crystal	symmetry	case	method	remark	result
reactant complex of the gas-phase abstraction Sc(N(CH<sub>3</sub>)<sub>2</sub>)3 + OH → Sc(CH<sub>3</sub>NCH<sub>2</sub>)(N(CH<sub>3</sub>)<sub>2</sub>)2 + H<sub>2</sub>O	-	doublet	PW6B95-D3(BJ)//ωB97X-D3(BJ)	not checked against measurements	enthalpy at 298 K relative to the separated reactants -317.5 kJ/mol
initially clean GaN(10-10) with 2.0 adsorbed HBr molecules per nm²	-	0.99 nm² cell	r²SCAN+rVV10	from a provisional projection	mean ICOHP of the intact back bonds to Ga before the modification (surface N bonded to 1 H of the added atoms) -7.05 eV; mean ICOHP of the intact back bonds to Ga after the modification (surface N bonded to 1 H of the added atoms) -5.63 eV
monoclinic (P21/c) Hf0.5Zr0.5O2 with Ge on 3.12% of the cation sites and Ce on 3.12% of the cation sites	-	stress-free, one quasi-random Hf15Zr15GeCeO64 cell	r²SCAN+rVV10	not checked against measurements	mean optical permittivity 4.77
hydroxylated (001) surface of anatase TiO<sub>2</sub> with 4.7 terminal OH groups per nm²	-	surface O atom (bonded to Ti, and to Ti of the adsorbate; level with the adsorbate-free surface's top heavy atom; one of 2 alike) beside the adsorbed product of the step O-H* + O-TiBr3* → (O)2TiBr2* + HBr (earlier: TiBr4 binds at O-H and loses Br as HBr), coverage 0.78 per nm²	PBEsol ΔSCF on r²SCAN+rVV10 geometries	its lab check passed, but had no case like this; the real surface's full reconstruction is left out; the product may have lower forms	core-level O 1s binding energy (from the vacuum level of the adsorbate-free surface, calibrated to one measured line) 536.06 eV; core-level O 1s binding-energy shift (relative to the substrate's own line) 0.37 eV
NH<sub>2</sub> adsorbate on Rh(211) precovered with ethylcyclopentadienyl at an areal density of 1.7 nm⁻²	-	1.78 nm² cell	rev-vdW-DF2	this method missed its lab check on clean surfaces; the clean surface's cell may differ in width	change in adsorption energy from the clean surface (positive if weaker) 0.09 eV
Ru	P63/mmc	randomly placed Ge atoms on Ru sites, 3.1 per 100 lattice sites	LDA on PBEsol geometries	-	density of states at the Fermi level 0.80 states/(eV atom)
single Bi adatom at a close-packed step of fcc Co(100)	-	-	r²SCAN+rVV10	-	energy at the step's foot relative to the terrace -0.527 eV
polar orthorhombic (Pca21) Hf0.5Zr0.5O2 with Sc on 6.25% of the cation sites and P on 6.25% of the cation sites	-	stress-free, one quasi-random Hf14Zr14Sc2P2O64 cell, single domain, axis 1 the long one and 3 along the polarization as counted from fluorite	LDA	not checked against measurements; linear only in small strains	elastic constant C11 359 GPa; elastic constant C22 355 GPa; elastic constant C33 351 GPa; elastic constant C23 139 GPa; elastic constant C13 123 GPa; elastic constant C12 153 GPa